First-principles data

Compound, Space group, Case, Method, Remark, Result
AuAlS2, P42/m, "neutral S vacancy, 32-atom cell, from the pure elements", GGA-PBEsol, -, defect formation enthalpy ΔHf 2.0 eV
Sc2 Sn1 Zr1, "P4/mmm, tetragonal", -, PET-MAD-S 1.6 (machine-learned potential), -, elastic Debye temperature θD 284.8 K
Al3 Co1 Sn2 Y3, "P-62m, hexagonal", -, GGA-PBEsol, -, lowest zone-center optical phonon frequency (negative if imaginary) 108.1 1/cm
Cd1 Mg1 S2, "Pmmn, orthorhombic", "(010) face, 10.6 Å thick layer", r²SCAN, -, ionization energy 5.6 eV
Sn1 Ti2, "I4/mmm, tetragonal", "(001) face, 4.5 Å thick layer", vdW-DF2, -, electron work function 2.7 eV
Al1 As1 Ga4 Sb4, "Cm, monoclinic", "neutral vacancy on the Ga sublattice (site 4 of 4), 30-atom simulation cell, with respect to the elemental phases", LAK, doubtful: it includes the strain energy of another functional's geometry, defect formation enthalpy ΔHf 2.4 eV
Ge1 Si1 W1, "P3_212, trigonal", -, r²SCAN, -, isotropic shear modulus μ (Hill approximation) 134.9 GPa; polycrystalline Young's modulus (Hill) 333.7 GPa; alloy formation enthalpy from the P6222 parent compounds WSi2 and WGe2 34.78 meV/atom; Poisson's ratio (Voigt–Reuss–Hill average) 0.237; vL (polycrystal) 5.938 km/s; S-wave velocity of the polycrystalline material 3.486 km/s
Al2 Pd1 Pt1 Zr2, "P-6m2, hexagonal", "neutral vacancy on the Pt sublattice, 36 atoms/cell", HSE12, -, average DOS within approximately ±0.4 eV of the Fermi level 0.455 states/eV per atom
Al4 Cu1 Ti1, "I4/mmm, tetragonal", "neutral N at an interstitial site, 24-atom simulation cell, with respect to the elemental phases", PET-OMat-S (machine-learned potential), -, defect formation enthalpy ΔHf -1.4 eV
Co1 H6 La1, "R-3m, rhombohedral", "Ba dopant on a La site, substituted fraction x = 1/4", r²SCAN, -, ΔE_sub 3.0 eV
Lu2Ir2O7, Fd-3m, "neutral Lu-on-Ir antisite, 44-atom cell, from the pure elements", r²SCAN+rVV10, -, defect formation enthalpy ΔHf -6.5 eV
Sb1 Sc2 Te1, "R-3m, rhombohedral", "Mo dopant on a Sc site, substituted fraction x = 1/14", optB86b-vdW, -, average DOS within approximately ±0.4 eV of the Fermi level 0.575 states/eV per atom
Ag1 Cu2, "P-3m1, trigonal", "(11-20) face, 5.4 Å thick layer", r²SCAN, -, avg. NN distance rNN 2.480 Å; film thickness (nucleus to nucleus) 4.296 Å; shortest interatomic distance 2.399 Å
CaIn2Te4, Cccm, "Br substituting for Te (site 2 of 2), 1 in 16", r²SCAN, -, calculated widest DOS gap near the Fermi level EF 0.853 eV; calculated energy gap between occupied and unoccupied states 0.000 eV
Al2 Hf3 Nb1, "P-3m1, trigonal", "(10-10) face, 8.3 Å thick layer", SCAN+rVV10, -, average DOS within approximately ±0.2 eV of the Fermi level 0.870 states/eV per atom
B2 Cu1 O6 Sn1, "P-1, triclinic", "F dopant on an O site (site 1 of 3), substituted fraction x = 1/18", r²SCAN, -, total spin magnetic moment of the cell 2 Bohr magnetons; largest on-site spin moment 0.548 Bohr magnetons